Within r2SCAN, Cl on O's site in cubic La2O3 in Ia-3 is found to have a Q_Bader(Cl), q = +1 of -0.76 e.